PBEsol predicts that yttrium zirconium nickel arsenide (Y₅Zr₃Ni₁₆As₁₂) (P6̄2m, No. 189) has a superconducting temperature at other mu star (0.10) of 0.57 K and a superconducting temperature at other mu star (0.16) of 0.00 K.
r²SCAN predicts that niobium vanadium carbide (NbV₂C) (Cmcm, No. 63) has a superconducting temperature at other mu star (0.10) of 0.00 K and a superconducting temperature at other mu star (0.16) of 0.00 K.
r²SCAN predicts that the Ti-Al compound TiAl₃ (P6₃/mmc, No. 194) has a superconducting temperature at other mu star (0.10) of 1.5 K and a superconducting temperature at other mu star (0.16) of 0.26 K.
r²SCAN predicts that NaTl-type GaLi has a superconducting temperature at other mu star (0.10) of 0.00 K and a superconducting temperature at other mu star (0.16) of 0.00 K.